Simulation summary

## S in place of one Rh atom 4.3 Å below the Rh(111) surface
rev-vdW-DF2 results
perpendicular height of sulfur measured from the outermost atoms of the clean surface: -4.33 Å
S offset from the lattice site: 0.54 Å
r(S–nearest Rh): 2.27 Å
net Bader charge of S: -0.25 e
maximum host-atom displacement: 0.12 Å

## S in place of one Si atom in the top plane of the Si-terminated tetragonal MoSi2(112) surface, S relaxes off the site
rev-vdW-DF2 results
perpendicular height of sulfur measured from the outermost atoms of the clean surface: 0.31 Å
S offset from the lattice site: 0.83 Å
r(S–nearest Si): 2.24 Å
r(S–nearest Mo): 2.67 Å
net Bader charge of S: -0.87 e
maximum host-atom displacement: 0.54 Å

## surface-bound S atom on a slab of CoSi(100) with Co and Si in the top layer, 1.3 S atoms per nm², energetically preferred site
rev-vdW-DF2 results
perpendicular height of sulfur measured from the outermost atoms of the clean surface: 1.38 Å
r(S–nearest Si): 2.15 Å
r(S–nearest Co): 2.18 Å
net Bader charge of S: -0.81 e

## S in place of one Pd atom in the top plane of the Pd(100) surface, S relaxes off the site
rev-vdW-DF2 results
perpendicular height of sulfur measured from the outermost atoms of the clean surface: 0.60 Å
S offset from the lattice site: 1.92 Å
r(S–nearest Pd): 2.24 Å
net Bader charge of S: -0.15 e
maximum host-atom displacement: 0.23 Å

## one sulfur atom incorporated on the scandium sublattice of Al3Sc at 2.6 Å below the Al/Sc-terminated (111) face, S moves off-site on relaxation
rev-vdW-DF2 results
perpendicular height of sulfur measured from the outermost atoms of the clean surface: -1.68 Å
S offset from the lattice site: 1.34 Å
r(S–nearest Al): 2.37 Å
r(S–nearest Sc): 2.67 Å
net Bader charge of S: -1.76 e
maximum host-atom displacement: 0.41 Å

## substitutional S at the Ta site 4.0 Å below the Al-terminated Al3Ta(110) surface, S moves off-site on relaxation
rev-vdW-DF2 results
perpendicular height of sulfur measured from the outermost atoms of the clean surface: -3.87 Å
S offset from the lattice site: 0.97 Å
r(S–nearest Al): 2.36 Å
net Bader charge of S: -1.93 e
maximum host-atom displacement: 0.19 Å

## Si-terminated (112) slab of tetragonal WSi2 with S substituted at one Si site 2.5 Å below the surface
rev-vdW-DF2 results
perpendicular height of sulfur measured from the outermost atoms of the clean surface: -2.52 Å
S offset from the lattice site: 0.05 Å
r(S–nearest W): 2.53 Å
r(S–nearest Si): 2.63 Å
net Bader charge of S: -0.83 e
maximum host-atom displacement: 0.19 Å

## S substituting for one Ta atom at a depth of 4.6 Å in Ta(110)
rev-vdW-DF2 results
perpendicular height of sulfur measured from the outermost atoms of the clean surface: -5.04 Å
S offset from the lattice site: 0.69 Å
r(S–nearest Ta): 2.54 Å
net Bader charge of S: -1.17 e
maximum host-atom displacement: 0.09 Å

## S in place of one Ir atom 0.8 Å below the Si-terminated IrSi(011) surface, axes b < a < c, S relaxes off the site
rev-vdW-DF2 results
perpendicular height of sulfur measured from the outermost atoms of the clean surface: 0.98 Å
S offset from the lattice site: 2.03 Å
r(S–nearest Si): 2.22 Å
r(S–nearest Ir): 2.37 Å
net Bader charge of S: -0.75 e
maximum host-atom displacement: 0.27 Å

## S substituting for one Al atom at a depth of 5.5 Å in Al-terminated γ-TiAl(110), orientation given in four-atom-cell notation
rev-vdW-DF2 results
perpendicular height of sulfur measured from the outermost atoms of the clean surface: -5.55 Å
S offset from the lattice site: 0.02 Å
r(S–nearest Ti): 2.74 Å
r(S–nearest Al): 2.80 Å
net Bader charge of S: -1.44 e
maximum host-atom displacement: 0.10 Å

## interstitial sulfur just below the aluminum-terminated (001) surface of θ-phase CuAl2, 1.4 sulfur atoms per nm², in the most stable of the sites lying 2.15 to 5 Å under the surface
rev-vdW-DF2 results
perpendicular height of sulfur measured from the outermost atoms of the clean surface: -3.44 Å
r(S–nearest Al): 2.27 Å
net Bader charge of S: -1.78 e

## Si-terminated CoSi2(111) slab with one S atom substituted for Si in its uppermost atomic plane
rev-vdW-DF2 results
perpendicular height of sulfur measured from the outermost atoms of the clean surface: 0.09 Å
S offset from the lattice site: 0.09 Å
r(S–nearest Co): 2.24 Å
net Bader charge of S: -0.52 e
maximum host-atom displacement: 0.08 Å

## S in place of one Co atom 4.0 Å below the ferromagnetic Co(0001) surface
rev-vdW-DF2 results
perpendicular height of sulfur measured from the outermost atoms of the clean surface: -4.05 Å
S offset from the lattice site: 0.08 Å
r(S–nearest Co): 2.40 Å
net Bader charge of S: -0.69 e
change in the slab's magnetic moment: -1.6 μB
maximum host-atom displacement: 0.04 Å

## S substituting for one Al atom at a depth of 2.4 Å in Al(111), S moves off-site on relaxation
rev-vdW-DF2 results
perpendicular height of sulfur measured from the outermost atoms of the clean surface: -1.73 Å
S offset from the lattice site: 1.10 Å
r(S–nearest Al): 2.38 Å
net Bader charge of S: -1.60 e
maximum host-atom displacement: 0.61 Å

## substitutional S at the Mo site 0.6 Å below the Si-terminated Mo3Si(110) surface, S moves off-site on relaxation
rev-vdW-DF2 results
remark: metastable, as the impurity lies lower away from the site
perpendicular height of sulfur measured from the outermost atoms of the clean surface: 0.10 Å
S offset from the lattice site: 1.13 Å
r(S–nearest Si): 2.19 Å
r(S–nearest Mo): 2.45 Å
net Bader charge of S: -0.96 e
maximum host-atom displacement: 0.52 Å

## S in place of one Nb atom 3.3 Å below the Si-terminated NbSi2(10-12) surface, S relaxes off the site
rev-vdW-DF2 results
remark: metastable, as a structure with a displaced host atom lies lower
perpendicular height of sulfur measured from the outermost atoms of the clean surface: -3.19 Å
S offset from the lattice site: 0.97 Å
r(S–nearest Si): 2.35 Å
r(S–nearest Nb): 2.67 Å
net Bader charge of S: -1.12 e
maximum host-atom displacement: 0.44 Å

## S in place of one Cu atom 5.4 Å below the Cu(100) surface
rev-vdW-DF2 results
perpendicular height of sulfur measured from the outermost atoms of the clean surface: -5.29 Å
S offset from the lattice site: 0.07 Å
r(S–nearest Cu): 2.55 Å
net Bader charge of S: -0.63 e
maximum host-atom displacement: 0.09 Å

## S in place of one Si atom 4.4 Å below the Si-terminated C54-TiSi2(111) surface, axes a < b < c
rev-vdW-DF2 results
remark: the clean surface is partly reconstructed
perpendicular height of sulfur measured from the outermost atoms of the clean surface: -4.38 Å
S offset from the lattice site: 0.04 Å
r(S–nearest Ti): 2.48 Å
r(S–nearest Si): 2.59 Å
net Bader charge of S: -1.08 e
maximum host-atom displacement: 0.16 Å

## S in place of one Ni atom in the top plane of the ferromagnetic Ni(111) surface
rev-vdW-DF2 results
perpendicular height of sulfur measured from the outermost atoms of the clean surface: -0.01 Å
S offset from the lattice site: 0.19 Å
r(S–nearest Ni): 2.33 Å
net Bader charge of S: -0.57 e
change in the slab's magnetic moment: -1.2 μB
maximum host-atom displacement: 0.04 Å

## subsurface interstitial S under the Al/Ni-terminated NiAl(110) surface, 1.4 S atoms/nm², most stable site 2.15 to 4.3 Å deep
rev-vdW-DF2 results
remark: a whole plane shifted sideways, so it may depend on the slab's size; metastable, as a structure with a displaced host atom lies lower
perpendicular height of sulfur measured from the outermost atoms of the clean surface: -2.56 Å
r(S–nearest Ni): 2.14 Å
r(S–nearest Al): 2.20 Å
net Bader charge of S: -1.29 e

## S-substituted PtSi(011) (Si-terminated, one Si → S, site depth 1.9 Å), shortest axis b, longest axis c
rev-vdW-DF2 results
remark: metastable, as a structure with a displaced host atom lies over 1 eV lower
perpendicular height of sulfur measured from the outermost atoms of the clean surface: -1.63 Å
S offset from the lattice site: 0.29 Å
r(S–nearest Pt): 2.40 Å
r(S–nearest Si): 2.82 Å
net Bader charge of S: -0.30 e
maximum host-atom displacement: 0.24 Å

## S substituting for one Ni atom at a depth of 4.0 Å in Ni/Si-terminated NiSi(111), shortest axis b, longest axis c
rev-vdW-DF2 results
perpendicular height of sulfur measured from the outermost atoms of the clean surface: -3.70 Å
S offset from the lattice site: 0.70 Å
r(S–nearest Ni): 2.22 Å
r(S–nearest Si): 2.23 Å
net Bader charge of S: -1.31 e
maximum host-atom displacement: 0.40 Å

## one S atom in Ru(10-10) (substitutional site, top surface layer)
rev-vdW-DF2 results
remark: metastable, as the impurity lies lower away from the site
perpendicular height of sulfur measured from the outermost atoms of the clean surface: -0.21 Å
S offset from the lattice site: 0.21 Å
r(S–nearest Ru): 2.47 Å
net Bader charge of S: -0.55 e
maximum host-atom displacement: 0.12 Å